r²SCAN, for one domain at 0 K gives Na2BaSnS4 [No. 122] a magnitude of the longitudinal piezoelectric coefficient d33 along c of 0.0 pC/N.
r²SCAN, for one domain at 0 K predicts that Na2CdSiO4 [Pmn21] has a magnitude of the longitudinal piezoelectric coefficient d33 along c of 12.5 pC/N.